compound	space group	functional	result
Pt2In3	P-3m1, trigonal	DFT (r2SCAN)	rms displacement of Pt along c at 298 K 0.081 Å; rms thermal displacement of Pt atoms normal to the c axis at 298 K 0.094 Å; rms displacement of In along c at 298 K 0.086 Å; rms thermal displacement of In atoms normal to the c axis at 298 K 0.091 Å
Zn3CoO4	Pmn21, orthorhombic	r²SCAN+U	rms displacement of Zn along the a axis at 298 K 0.086 Å; u_rms(Zn) along b at 298 K 0.087 Å; rms displacement of Zn along c at 298 K 0.090 Å; rms displacement of Co along the a axis at 298 K 0.084 Å; u_rms(Co) along b at 298 K 0.085 Å; rms displacement of Co along c at 298 K 0.090 Å
InRuO4	P21/c	DFT (r2SCAN)	rms displacement of O along the a axis at 298 K 0.079 Å; u_rms(O) along b at 298 K 0.083 Å; rms displacement of O along c at 298 K 0.077 Å
Cs3Er2Br9	R-3c, rhombohedral	r²SCAN+rVV10	rms displacement of Cs along c at 298 K 0.188 Å; rms thermal displacement of Cs atoms normal to the c axis at 298 K 0.178 Å; rms displacement of Er along c at 298 K 0.142 Å; rms thermal displacement of Er atoms normal to the c axis at 298 K 0.129 Å; rms displacement of Br along c at 298 K 0.173 Å; rms thermal displacement of Br atoms normal to the c axis at 298 K 0.165 Å
hafnium germanate	I41/amd, tetragonal	DFT (r2SCAN)	rms displacement of Hf along c at 298 K 0.053 Å; rms thermal displacement of Hf atoms normal to the c axis at 298 K 0.054 Å; rms displacement of Ge along c at 298 K 0.046 Å; rms thermal displacement of Ge atoms normal to the c axis at 298 K 0.059 Å; rms displacement of O along c at 298 K 0.066 Å; rms thermal displacement of O atoms normal to the c axis at 298 K 0.084 Å
Ba3Rh2MoO9	P63/mmc	DFT (r2SCAN)	rms displacement of O along c at 298 K 0.087 Å; rms thermal displacement of O atoms normal to the c axis at 298 K 0.084 Å
BaAlGeH	P3m1	DFT (r2SCAN)	rms displacement of H along c at 298 K 0.139 Å; rms thermal displacement of H atoms normal to the c axis at 298 K 0.155 Å
SrSO4	P21/c	DFT (r2SCAN)	rms displacement of O along the a axis at 298 K 0.107 Å; u_rms(O) along b at 298 K 0.114 Å; rms displacement of O along c at 298 K 0.108 Å
Bi2FeSnO6	P21/c, monoclinic	r²SCAN+U	rms displacement of Sn along the a axis at 298 K 0.065 Å; u_rms(Sn) along b at 298 K 0.065 Å; rms displacement of Sn along c at 298 K 0.063 Å; rms displacement of O along the a axis at 298 K 0.090 Å; u_rms(O) along b at 298 K 0.094 Å; rms displacement of O along c at 298 K 0.094 Å
Ag2BeGeO4	I-4, tetragonal	DFT (r2SCAN)	rms displacement of Ag along c at 298 K 0.148 Å; rms thermal displacement of Ag atoms normal to the c axis at 298 K 0.113 Å; rms displacement of Be along c at 298 K 0.090 Å; rms thermal displacement of Be atoms normal to the c axis at 298 K 0.085 Å; rms displacement of Ge along c at 298 K 0.080 Å; rms thermal displacement of Ge atoms normal to the c axis at 298 K 0.074 Å
TlHg5Cl11	C2/m, monoclinic	r²SCAN+rVV10	rms displacement of Cl along the a axis at 298 K 0.178 Å; u_rms(Cl) along b at 298 K 0.181 Å; rms displacement of Cl along c at 298 K 0.159 Å
Ta4BTe8	Pbam	r²SCAN+rVV10	rms displacement of Te along the a axis at 298 K 0.094 Å; u_rms(Te) along b at 298 K 0.086 Å; rms displacement of Te along c at 298 K 0.100 Å
AlCrMoO6	P42nm, tetragonal	r²SCAN+U	rms displacement of Al along c at 298 K 0.054 Å; rms thermal displacement of Al atoms normal to the c axis at 298 K 0.064 Å; rms displacement of Cr along c at 298 K 0.049 Å; rms thermal displacement of Cr atoms normal to the c axis at 298 K 0.056 Å; rms displacement of Mo along c at 298 K 0.047 Å; rms thermal displacement of Mo atoms normal to the c axis at 298 K 0.055 Å
ditin(II) oxide sulfate	P-421c, tetragonal	DFT (r2SCAN)	rms displacement of Sn along c at 298 K 0.113 Å; rms thermal displacement of Sn atoms normal to the c axis at 298 K 0.126 Å; rms displacement of S along c at 298 K 0.103 Å; rms thermal displacement of S atoms normal to the c axis at 298 K 0.118 Å; rms displacement of O along c at 298 K 0.136 Å; rms thermal displacement of O atoms normal to the c axis at 298 K 0.143 Å
CaPtIrO6	P-31c, trigonal	DFT (r2SCAN)	rms displacement of O along c at 298 K 0.097 Å; rms thermal displacement of O atoms normal to the c axis at 298 K 0.082 Å
calcium metagermanate wollastonite	-	DFT (r2SCAN)	rms displacement of Ca along the a axis at 298 K 0.084 Å; u_rms(Ca) along b at 298 K 0.084 Å; rms displacement of Ca along c at 298 K 0.087 Å; rms displacement of Ge along the a axis at 298 K 0.075 Å; u_rms(Ge) along b at 298 K 0.072 Å; rms displacement of Ge along c at 298 K 0.075 Å